lonsdaleite (C), biaxially strained by +2% in the (0001) plane, cell otherwise fixed / SCC-DFTB (tight binding) / hole effective mass m<sub>h</sub>* harmonically averaged over directions: 0.563 m_e / strain energy per atom: 19.94 meV/atom / mean in-plane normal stress in the tension-positive convention: 26.86 GPa [observed: C (diamond, Fd-3m): hole mass = 1.1 m_e (single crystal, 1e+16 carriers per cm³, 300 K, type IIb, p-type, optical)]
PtTa4C4Sn in P3m1, at 1.5 GPa / LAK / mean atomic volume: 16.2 Å^3/atom
WMnO4 in Cmmm, orthorhombic / PBEsol / crystal density: 7.839 g/cm³ / average nearest-neighbor distance: 1.948 Å / lattice parameter a: 6.483 Å / b lattice parameter: 6.773 Å / length of lattice vector c: 2.922 Å / average nearest-neighbor distance at the 6-coordinate W site: 1.966 Å [observed: WMnO4 (monoclinic, P2/c): density = 7.2 g/cm³ (298 K)]
In2Ga in P-62m / PBEsol / formation energy from the elements: 0.03 eV atom⁻¹
Hf2ZrTiO8 in I-42m, -2% uniaxial strain along [110] / PBEsol / mean atomic volume: 10.7 Å^3/atom
HfZrO4 in Pmmn / HSE06@PBE / theoretical lowest direct band-gap energy E<sub>dir</sub>: 6.273 eV
trigonal AlIn<sub>5</sub>Li<sub>6</sub> in P3m1, #156, at 10 GPa / PBE / lattice parameter a: 4.534 Å / length of lattice vector c: 11.03 Å / crystal density: 5.436 g/cm³ / average nearest-neighbor distance: 2.713 Å / shortest center-to-vertex distance in the In coordination polyhedron: 2.670 Å / largest In–ligand distance in the first coordination shell: 3.285 Å
monoclinic SnGe<sub>2</sub>Se<sub>3</sub> in Cm, #8, under +1.5% shear between [001] and [010] / PET-OMAD-S (machine-learned potential) / strain energy per atom: 0.130 meV/atom / shear stress τ: 0.134 GPa